Calculations on Ti2SnPb3O9 (space group Cm, #8) (+1% uniaxial deformation along [010]) with LDA (remark: doubtful: the cell may not be fully relaxed) yield a ⟨ε⊥⟩ of -0.275 %.
Calculations on Pb5S2Se2Te (space group I-4m2, #119) (external pressure of 0.5 GPa) with PBEsol yield a volume per atom of 31.4 Å³ per atom.
Calculations on W3Nb2 (space group Fmmm, #69) with PBEsol yield a unit-cell parameter a of 3.190 Å, a lattice parameter b of 4.502 Å, a c of 22.68 Å, a crystal density of 15.03 g/cm3, an avg. NN distance rNN of 2.737 Å and a distance from tungsten to the closest atom in its first coordination shell of 2.704 Å.
Calculations on thiogallate-type Al2CdS4 (external pressure of 2 GPa) with PBEsol (remark: doubtful) yield a hole effective mass (harmonic mean over directions) of 0.572 m_0.
With PBE, we obtain for In2SrBaO5 (space group Cc, #9) (+0.5% uniaxial deformation along [100]) a unit-cell parameter a of 17.45 Å, a lattice parameter b of 6.164 Å, a c of 5.973 Å, a crystal density of 5.865 g/cm3, an avg. NN distance rNN of 2.213 Å and a distance from indium to the closest atom in its first coordination shell of 2.046 Å.
With PBE+D3(BJ), we obtain for Sn3VS4Se4 (space group P-3m1, #164) (-3% uniaxial deformation along [1-100]) a mean density of states in a window of roughly ±0.4 eV centred on EF of 0.246 states/eV per atom, a spin polarization near the Fermi level of 61.37 %, a maximum site-projected spin moment of 1.233 Bohr magnetons, a strain energy per atom of 6.314 meV per atom and an applied uniaxial stress (σ > 0 for tension) of -3.063 GPa.
Calculations on ordered Hf0.25Zr0.75O2 (space group Pmmm, #47) with LAK (remark: doubtful: it includes the strain energy of another functional's geometry) yield a heat of formation of -3.82 eV/atom.
Calculations on ZnKP (space group P63/mmc, #194) with revPBE yield a lowest Γ-point phonon frequency excluding acoustic modes (imaginary reported as negative) of 48.79 cm⁻¹.
Calculations on ordered Ga0.5Al0.5N (space group P4/mmm, #123) with PBE yield a heat of formation of -0.56 eV/atom.
With PET-OMat-S (machine-learned potential), we obtain for ordered Sn0.5Ge0.5 (space group P63mc, #186) a volume per atom of 30.1 Å³ per atom.
Calculations on an atomically thin sheet of WSSe (uniaxial strain of +2% parallel to the shortest primitive vector) with vdW-DF-C09 yield an ionization potential (IP) of 5.55 eV.
With PBE, we obtain for GeMo3C3Sn (space group P3m1, #156) (external pressure of 10 GPa) a unit-cell parameter a of 3.432 Å, a c of 11.52 Å, a crystal density of 7.281 g/cm3, an avg. NN distance rNN of 2.068 Å, a distance from carbon to the closest atom in its first coordination shell of 1.949 Å and a maximum first-shell bond length around carbon of 2.204 Å.